formula; symmetry; system; functional; remark; result
Sr3Cu2O5; Immm; (010) surface, 3.9 Å film; DFT-r2SCAN; -; "mean nearest-neighbor separation 2.057 Å; z_max − z_min of the slab's atomic positions 3.000 Å; shortest interatomic distance 1.885 Å"
(1 0 1) As1 Ba4 P1 surface; P4/mmm; 8.8 Å slab; DFT-HSE06; doubtful: the gap is so narrow that the bands may be crossed or inverted; theoretical energy gap 0.12 eV